GaHf2Mn3(10-10) slab (#194), film 4.2 angstroms in thickness
functional: GGA-PBEsol
electronic density of states near the Fermi level (within about 0.2 eV): 1.290 states/eV per atom
near-EF spin polarization: -8.23 %
largest local magnetic moment (spin contribution): 3.201 Bohr magnetons

Sr3PdSn3Bi2 (P-62m), (10-10) surface, 14.1 Å film
functional: r²SCAN
surface energy per unit area: 0.4 J/m^2

Co7Nb4Ti2 (#160)
functional: r²SCAN
electronic density of states near the Fermi level (within about 0.4 eV): 1.065 states/eV per atom
near-EF spin polarization: -4.99 %
largest local magnetic moment (spin contribution): 1.819 Bohr magnetons

ZnS (P3m1), Ir substituting for Zn (site 5 of 8), 1 in 24
functional: r²SCAN
total spin magnetic moment of the cell: 3 Bohr magnetons

Co5FeNi2(100) slab (#139), film 8.7 angstroms in thickness
functional: GGA-PBEsol
E_vac − EF: 4.8 eV

CaCl2-type O2Pt(100) slab, film 8.9 angstroms in thickness
functional: r²SCAN
surface energy per unit area: 2.0 J/m^2

Hf2ZrSSe3Te2 (Cm)
functional: PET-OMat-S (machine-learned potential)
remark: doubtful: it includes the strain energy of another functional's geometry
ΔH_mix relative to Hf3SSe3Te2 (Cm) and Zr3SSe3Te2 (Cm): -0.234 meV/atom

Ru4Ir4Co, (100) film, about 8 Å thick (on the ordered crystal's own axes), with Cu for the outermost Ir
functional: LDA
E_vac − EF: 4.6 eV